Calculated properties

We ran r2SCAN on Mo2FePt (space group P4/mmm, tetragonal) and found that its partial DOS of Mo 4d states at EF per eV and Mo atom is 0.68, its partial DOS of Fe 3d states at EF per eV and Fe atom is 0.79 and its partial DOS of Pt 5d states at EF per eV and Pt atom is 0.36.
We ran r2SCAN on Sc5ZnIn4 (space group P4/mmm, tetragonal) and found that its nearest-neighbour bond length d(Sc–Zn) is 2.87 Å and its nearest-neighbour bond length d(Sc–In) is 3.08 Å.
When Rh3CuGa4 (space group I4/mmm, tetragonal) is calculated with r2SCAN, the spectral width of the hyperbolic regime is 0.00 eV and the absorptive part ε2 of the interband dielectric function averaged from 800 to 2500 nm is 39.
We ran r2SCAN on EuHo2S4 (space group Pnma, orthorhombic) and found that its formation energy is -2.45 eV atom⁻¹.
We ran r²SCAN+rVV10 shifted to the HSE06 gap on C9H6S2 (space group P-1) and found that its n(589 nm) at 21° from the a axis is 1.71, its refractive index for 589 nm light polarised at an angle of 42° to the b-axis is 2.17 and its refractive index at 46° from [001] at a wavelength of 589 nm is 3.12.
When HfPd2Zn (space group P4/mmm, tetragonal) is calculated with r2SCAN, the 400–700 nm absorption cross section per volume of a sphere in water in the small-particle limit is 21 μm²/μm³ and the 700–1350 nm absorption cross section per volume of a sphere in water in the small-particle limit is 8.1 μm²/μm³.
We ran r2SCAN on Ni5SiB (space group P4/mmm, tetragonal) and found that its unscreened Drude plasma frequency ħω_p is 3.72 eV, its lowest of the three principal unscreened plasma energies is 3.52 eV, its lowest bulk plasmon energy is 19.19 eV, its negative of the ratio of the real to the imaginary part of the permittivity at 633 nm is 0.19, its total solar absorptance of an opaque surface is 38 % and its visible light transmission (VLT) through a 10 nm film is 18 %.
We ran r2SCAN on Mg3Zr2 (space group R-3m, rhombohedral) and found that its bulk modulus B is 55 GPa.
We ran r²SCAN+rVV10 on Y5Mn2Te2 (space group Cmcm) and found that its formation energy is -0.73 eV atom⁻¹.
We ran r2SCAN on Rb2SbB3O8 (space group P2_1/c, monoclinic) and found that its E(VB) − E(VB−1) is 0.00 eV.
When YSnGe2 (space group P4/mmm, tetragonal) is calculated with r2SCAN, the density of electronic states at εF is 0.48 per eV per atom.
When NbOCl2 (space group C2/m, monoclinic) is calculated with r²SCAN+rVV10, the atomic volume is 20.0 Å³ per atom.
When SrHg2Sn2 (space group C2/m, monoclinic) is calculated with r2SCAN, the resistivity × MFP, worst axis is 52.4 ×10⁻¹⁶ Ω m².
We ran r2SCAN on MgPd2Zn3 (space group C2/m) and found that its main component Vzz of the EFG tensor at Mg is 0.60 ×10²¹ V/m², its (Vxx − Vyy)/Vzz at the Mg site is 0.14, its unsigned quadrupole coupling constant (QCC) of Mg is 2.86 MHz and its highest-frequency Mg NQR line is 0.856 MHz.
We ran r2SCAN on AcAgF4 (space group P4/mmm, tetragonal) and found that its electron density-of-states effective mass is 0.52 m_e, its effective density of states at the conduction band edge at 300 K is 9.4e+18 cm^-3, its energy offset of the second conduction band from the first is 2.91 eV, its hole effective mass is 8.3 m_e, its DOS effective mass m*_DOS (holes) is 27 m_e and its hole effective density of states (Nv) at 300 K is 3.5e+21 cm^-3.
We ran r2SCAN on Cr2Pd4Pt3 (space group C2/m) and found that its partial DOS of Cr 3d states at EF per eV and Cr atom is 1.32, its partial DOS of Pd 4d states at EF per eV and Pd atom is 0.90 and its partial DOS of Pt 5d states at EF per eV and Pt atom is 1.04.